{"formula": "diffusion of the pair of substitutional S and a vacancy on Al sites along the Σ5 (310)[001] symmetric tilt grain boundary in L12 Al3Sc", "xc": "DFT-PBEsol", "remark": "not checked against measurements", "segregation energy from the same defect in bulk Al3Sc (negative if bound) [eV]": -2.35}